ordered Ge2.5Si0.5N4 in I-4, no. 82, Cu_i^×, vs. pure elements, 28 atoms/cell
functional: WC
remark: doubtful: it includes the strain energy of another functional's geometry
defect formation energy: 5.7 eV

NbWTi2O8 in Cm, no. 8, W_Ti^× (site 1 of 2), vs. pure elements, 36 atoms/cell
functional: r2SCAN
remark: doubtful
defect formation energy: 4.6 eV

monoclinic ZrO2 in P21/c, neutral H interstitial, 24-atom cell, Zr-rich
functional: r2SCAN
remark: doubtful: it includes the strain energy of another functional's geometry
defect formation energy: 2.2 eV

In3As2Sb in P1, no. 1, v_In^× (site 5 of 6), vs. pure elements, 24 atoms/cell
functional: BLYP
remark: doubtful: it includes the strain energy of another functional's geometry
defect formation energy: 2.5 eV